Computed values

[MACE-MPA-0 (machine-learned potential)] MoCl3 (R-3c) (remark: without LO-TO splitting): highest optical phonon frequency at Γ = 289 cm⁻¹
[r2SCAN+SOC] Nb4V2CuAu3 (Amm2, #38) (remark: doubtful: it includes the strain energy of another functional's geometry): mixing enthalpy with respect to I4/mmm Nb2VAu2 and I4/mmm Nb2VCu2 = -2.324 meV per atom
[PET-OMat-S (machine-learned potential)] Ga3Al2P3Sb2 (Imm2, #44): volume per atom = 24.1 A^3/atom
[DFT (r2SCAN)] Cu2PbGeCl6 (R-3, #148): CBM effective mass = 0.55 m0